Calculated properties

Crystal  Space group  Method  Volumetric mass density [g/cm^3]  ΔE vs. competing phases [meV/atom]  Cohesive energy [eV atom⁻¹]
Sc$_7$W$_{12}$TcO$_{48}$  P1  r2SCAN meta-GGA  4.53  15  6.61